| Crystal | Space group | Functional | Volume [Å³/atom] |
|---|---|---|---|
| AlB2 | P6/mmm | PBEsol | 8.5 |
| monoclinic Be8Si8Sb15N | C2 | HSEsol | 22.5 |